When Ba5O6Sr (space group C2/m) is calculated with an optimally tuned hybrid (PBE-based, with a spin-orbit correction), the calculated band gap indirectness (E_dir − E_g) from the optimally tuned hybrid is 0.00 eV.
We ran an optimally tuned hybrid (PBE-based) on calcite-type AlBO3 and found that its calculated band gap indirectness (E_dir − E_g) from the optimally tuned hybrid is 0.11 eV, its optimally tuned short-range exact-exchange fraction is 35.0 % and its ⟨r²⟩ − ⟨r⟩² of the Wannier function used for tuning is 0.81 Å².